Simulation summary

According to TASK, V_O defect in the interface region of a-Al2O3 on a-InGaZn4O7 (z = 0.2 Å into a-InGaZn4O7 (z = 0 at interface 2), bonding neighbors: 1 Al, 1 In, 1 Zn) (remark: one site in one model; a lower structure may be missing; the same calculation in HSE06 missed its lab check) has an effective electron correlation energy, U_eff, of the defect in charge state +1 of -0.36 eV.

According to DFT (r2SCAN), the N-for-O substitution in amorphous In-Zn oxide with 1 In to every 5 Zn (O site, d(O–Zn) = 2.08, 2.08 Å and d(O–In) = 2.20, 2.31 Å in the pristine structure) (remark: a learned potential made the glass; not checked against measurements, and a related check on crystals missed; a single hole may be bound too weakly; one site in one model) has an effective electron–electron correlation energy U of 0.15 eV.